DFT results

formula & system & theory & remark & quadrupole coupling C_Q of ⁶⁷Zn [MHz] & field-gradient asymmetry η \\
\hline
amorphous InGaZnO4 of low density (4.75 g/cm³) & Zn atom (bonded to 4 O at 1.89 to 2.05 Å) (the lower in coupling of 2 such), defect-free, quenched sample 5 & DFT (r2SCAN) & such values missed their lab check; a learned potential made the glass & -23.4 & 0.33 \\